Within DFT (PBEsol), GaAl2BN4 in Cm is found to have a cell length a of 11.01 Å, a cell length b of 3.006 Å, a length of lattice vector c of 5.189 Å, a ρ of 4.157 g cm⁻³, an average distance from each atom to its closest neighbor of 1.737 Å and a ∠(a, c) of the conventional cell of 117.5 °.
Within DFT-LDA, NaAgSe in P4/nmm ((001) biaxial strain, ε = -1.5%) is found to have a cell length a of 4.069 Å, a length of lattice vector c of 7.193 Å, a ρ of 5.852 g cm⁻³, an average distance from each atom to its closest neighbor of 2.790 Å, a smallest first-neighbour distance of silver of 2.727 Å and a first-shell Ag bond distance (max.) of 3.192 Å.
Within r2SCAN meta-GGA, Y3GeN3O2 in Fmm2 ((001) biaxial strain, ε = +1.5%) is found to have a cell length a of 9.260 Å, a cell length b of 11.25 Å, a length of lattice vector c of 8.884 Å, a ρ of 5.933 g cm⁻³, an average distance from each atom to its closest neighbor of 2.057 Å and a smallest first-neighbour distance of yttrium of 2.224 Å.
Within DFT (PBE), AuZn2Ga2 in Ccc2 is found to have a cell length a of 5.153 Å, a cell length b of 12.09 Å, a length of lattice vector c of 5.826 Å, a ρ of 8.552 g cm⁻³, an average distance from each atom to its closest neighbor of 2.647 Å and a smallest first-neighbour distance of zinc of 2.626 Å.